r2SCAN meta-GGA predicts that Ca2GeSr3 (space group P4132) (wavelength: 633, thickness: 10) has a mean absorption cross section per unit volume of a small sphere in water at wavelengths from 400 to 700 nm of 53.8 μm² per μm³, a mean absorption cross section per unit volume of a small sphere in water at wavelengths from 700 to 1350 nm of 8.1 μm² per μm³ and a mean imaginary relative permittivity ε″ due to interband transitions in the 800–2500 nm range of 30.1.
DFT (PBEsol) gives Au3In2Tb (space group P63/mmc) (wavelength: 633, thickness: 10) a mean absorption cross section per unit volume of a small sphere in water at wavelengths from 400 to 700 nm of 13.9 μm² per μm³, a mean absorption cross section per unit volume of a small sphere in water at wavelengths from 700 to 1350 nm of 2.8 μm² per μm³ and a mean imaginary relative permittivity ε″ due to interband transitions in the 800–2500 nm range of 52.4.
r2SCAN meta-GGA gives Bi5Ir2O12 (space group C2/m) a mean absorption cross section per unit volume of a small sphere in water at wavelengths from 400 to 700 nm of 6.3 μm² per μm³.
r2SCAN meta-GGA predicts that SZr6 (space group F222) (wavelength: 633, thickness: 10) has a mean absorption cross section per unit volume of a small sphere in water at wavelengths from 400 to 700 nm of 14.2 μm² per μm³, a mean absorption cross section per unit volume of a small sphere in water at wavelengths from 700 to 1350 nm of 4.3 μm² per μm³ and a mean imaginary relative permittivity ε″ due to interband transitions in the 800–2500 nm range of 51.2.